Calculated properties

| formula | space group | case | functional | remark | result |
|---|---|---|---|---|---|
| trigonal tellurium | P3121 | +4.5% shear deformation between [0001] and [1-100] | DFT-r2SCAN | - | energy relative to the unstrained cell 5.710 meV/atom; shear stress 1.145 GPa |
| hexagonal TaRuCo | P63/mmc | at 3 GPa | DFT-PBEsol | - | volume 13.3 Å³ per atom |
| trigonal Cs2InScS4 | P-3m1 | - | DFT (LDA) | doubtful | hole mass (harmonic mean over directions) 0.634 m_e |
| orthorhombic SrScAgS3 | Cmcm | - | DFT-PBEsol | without LO-TO splitting | highest zone-center phonon 315 cm⁻¹ |
| monoclinic Ba2H2Br3Cl | Pm | - | DFT-r2SCAN | - | volume 28.2 Å³ per atom |
| orthorhombic CaLaRuCu | Amm2 | - | DFT-r2SCAN | - | density 6.122 g/cm³; mean distance to the nearest neighbour 2.748 Å; lattice constant a 4.019 Å; lattice constant b 4.070 Å; lattice constant c 11.39 Å; mean distance from the Ru site to its 2 nearest neighbours 2.517 Å |
| GeSi2 | P-3m1 | +3% biaxial strain in the (0001) plane, other dimensions held | HSE12 | - | calculated smallest direct gap 1.527 eV |
| monoclinic titanium orthosilicate | P2/c | - | PET-OMat-S (machine-learned potential) | - | bulk modulus 245 GPa |
| orthorhombic nickel monosilicide | Pmmn | +4.5% shear deformation between [010] and [100] | PBEsol+DMFT | - | largest lasting moment of a d shell in the paramagnet 0.000 μB; largest instantaneous moment of a d shell 0.967 μB; mass enhancement of the quasiparticles 1.113 |
| monoclinic PdPtGe2S4Se2 | Cm | - | r2SCAN+rVV10 | - | electron effective mass 0.47 electron masses |
| ZrIrIn5 | P4/mmm | - | PET-MAD-S 1.6 (machine-learned potential) | - | shear modulus (Hill average) 31.33 GPa; Young's modulus (Hill average) 83.03 GPa; elastic constant C11 128.8 GPa; elastic constant C12 47.46 GPa; elastic constant C13 60.75 GPa; elastic constant C33 116.0 GPa |
| orthorhombic Mg5TiSn2 | C222 | - | DFT-PBEsol | - | volume 20.9 Å³ per atom |